[HSE06 with spin-orbit coupling] GeSbI2 (P-3m1): minimum direct gap minus fundamental gap from HSE06 with spin-orbit coupling = 0.15 eV, HSE06 band gap reduction due to spin-orbit coupling = 0.06 eV
[HSE06 with spin-orbit coupling] cooperite (PtS): minimum direct gap minus fundamental gap from HSE06 with spin-orbit coupling = 0.21 eV, HSE06 band gap reduction due to spin-orbit coupling = 0.18 eV
[HSE06 with spin-orbit coupling] Mg2PoTe (I-42d): minimum direct gap minus fundamental gap from HSE06 with spin-orbit coupling = 0.00 eV, HSE06 band gap reduction due to spin-orbit coupling = 0.59 eV
[HSE06 with spin-orbit coupling] Y4CO2Se2 (R-3m): minimum direct gap minus fundamental gap from HSE06 with spin-orbit coupling = 0.40 eV, HSE06 band gap reduction due to spin-orbit coupling = 0.07 eV
[HSE06 with spin-orbit coupling] PbSe (I41/amd): minimum direct gap minus fundamental gap from HSE06 with spin-orbit coupling = 0.00 eV, HSE06 band gap reduction due to spin-orbit coupling = 0.31 eV
[HSE06 with spin-orbit coupling] In2HgS4 (Fd-3m): minimum direct gap minus fundamental gap from HSE06 with spin-orbit coupling = 0.24 eV, HSE06 band gap reduction due to spin-orbit coupling = 0.00 eV
[HSE06 with spin-orbit coupling] Bi2CaSe4 (R-3m): minimum direct gap minus fundamental gap from HSE06 with spin-orbit coupling = 0.00 eV, HSE06 band gap reduction due to spin-orbit coupling = 0.78 eV
[HSE06 with spin-orbit coupling] Al2PbTe4 (Cccm): minimum direct gap minus fundamental gap from HSE06 with spin-orbit coupling = 0.09 eV, HSE06 band gap reduction due to spin-orbit coupling = 0.62 eV
[HSE06 with spin-orbit coupling] Cu2SiS3 (Imm2): minimum direct gap minus fundamental gap from HSE06 with spin-orbit coupling = 0.03 eV, HSE06 band gap reduction due to spin-orbit coupling = 0.00 eV
[HSE06 with spin-orbit coupling] Bi2YLiK2 (P-4m2): minimum direct gap minus fundamental gap from HSE06 with spin-orbit coupling = 0.12 eV, HSE06 band gap reduction due to spin-orbit coupling = 0.34 eV
[HSE06 with spin-orbit coupling] SnCaN2 (R-3m): minimum direct gap minus fundamental gap from HSE06 with spin-orbit coupling = 0.06 eV, HSE06 band gap reduction due to spin-orbit coupling = 0.00 eV
[HSE06 with spin-orbit coupling] AgSrAs (P63/mmc): minimum direct gap minus fundamental gap from HSE06 with spin-orbit coupling = 0.00 eV, HSE06 band gap reduction due to spin-orbit coupling = 0.07 eV
[HSE06 with spin-orbit coupling] Zn3As2 (I-42d): minimum direct gap minus fundamental gap from HSE06 with spin-orbit coupling = 0.89 eV, HSE06 band gap reduction due to spin-orbit coupling = 0.10 eV
[HSE06 with spin-orbit coupling] GaTlTe2 (I4/mcm): minimum direct gap minus fundamental gap from HSE06 with spin-orbit coupling = 0.00 eV, HSE06 band gap reduction due to spin-orbit coupling = 0.20 eV
[HSE06 with spin-orbit coupling] ZnPbCs2F6 (Fm-3m): minimum direct gap minus fundamental gap from HSE06 with spin-orbit coupling = 0.58 eV, HSE06 band gap reduction due to spin-orbit coupling = 0.72 eV
[HSE06 with spin-orbit coupling] LuAgOSe (Ibca): minimum direct gap minus fundamental gap from HSE06 with spin-orbit coupling = 0.00 eV, HSE06 band gap reduction due to spin-orbit coupling = 0.06 eV
[HSE06 with spin-orbit coupling] GaCuSiSe4 (I-4): minimum direct gap minus fundamental gap from HSE06 with spin-orbit coupling = 0.00 eV, HSE06 band gap reduction due to spin-orbit coupling = 0.10 eV
[HSE06 with spin-orbit coupling] KSbTe2 (R-3m): minimum direct gap minus fundamental gap from HSE06 with spin-orbit coupling = 0.39 eV, HSE06 band gap reduction due to spin-orbit coupling = 0.18 eV
[HSE06 with spin-orbit coupling] MgI2 (Fd-3m): minimum direct gap minus fundamental gap from HSE06 with spin-orbit coupling = 0.00 eV, HSE06 band gap reduction due to spin-orbit coupling = 0.39 eV
[HSE06 with spin-orbit coupling] HgTl2GeTe4 (I-42m): minimum direct gap minus fundamental gap from HSE06 with spin-orbit coupling = 0.23 eV, HSE06 band gap reduction due to spin-orbit coupling = 0.08 eV
[HSE06 with spin-orbit coupling] PtLi2S2 (C2/m): minimum direct gap minus fundamental gap from HSE06 with spin-orbit coupling = 0.81 eV, HSE06 band gap reduction due to spin-orbit coupling = -0.04 eV
[HSE06 with spin-orbit coupling] spinel Al2ZnS4: minimum direct gap minus fundamental gap from HSE06 with spin-orbit coupling = 0.00 eV, HSE06 band gap reduction due to spin-orbit coupling = 0.02 eV
[HSE06 with spin-orbit coupling] CaLu2Ag2S5 (C2/m): minimum direct gap minus fundamental gap from HSE06 with spin-orbit coupling = 0.81 eV, HSE06 band gap reduction due to spin-orbit coupling = 0.01 eV
[HSE06 with spin-orbit coupling] ZnIn2Te4 (Fd-3m): minimum direct gap minus fundamental gap from HSE06 with spin-orbit coupling = 0.09 eV, HSE06 band gap reduction due to spin-orbit coupling = 0.32 eV
[HSE06 with spin-orbit coupling] TaSr2O3N (Cmcm): minimum direct gap minus fundamental gap from HSE06 with spin-orbit coupling = 0.00 eV, HSE06 band gap reduction due to spin-orbit coupling = 0.01 eV
[HSE06 with spin-orbit coupling] NbBa2TlO6 (Fm-3m): minimum direct gap minus fundamental gap from HSE06 with spin-orbit coupling = 0.32 eV, HSE06 band gap reduction due to spin-orbit coupling = 0.04 eV
[HSE06 with spin-orbit coupling] AuCsS (Cmcm): minimum direct gap minus fundamental gap from HSE06 with spin-orbit coupling = 0.24 eV, HSE06 band gap reduction due to spin-orbit coupling = 0.14 eV
[HSE06 with spin-orbit coupling] BiSn2Se2I3 (Cmc21): minimum direct gap minus fundamental gap from HSE06 with spin-orbit coupling = 0.08 eV, HSE06 band gap reduction due to spin-orbit coupling = 0.37 eV
[HSE06 with spin-orbit coupling] Bi2Cs3Br9 perovskite: minimum direct gap minus fundamental gap from HSE06 with spin-orbit coupling = 0.17 eV, HSE06 band gap reduction due to spin-orbit coupling = 0.89 eV
[HSE06 with spin-orbit coupling] PbAl2S4 (I422): minimum direct gap minus fundamental gap from HSE06 with spin-orbit coupling = 0.18 eV, HSE06 band gap reduction due to spin-orbit coupling = 0.81 eV
[HSE06 with spin-orbit coupling] Li3La3Sb4 (I-43d): minimum direct gap minus fundamental gap from HSE06 with spin-orbit coupling = 0.02 eV, HSE06 band gap reduction due to spin-orbit coupling = 0.18 eV
[HSE06 with spin-orbit coupling] BiLa2H3 (C2/m): minimum direct gap minus fundamental gap from HSE06 with spin-orbit coupling = 0.16 eV, HSE06 band gap reduction due to spin-orbit coupling = 0.27 eV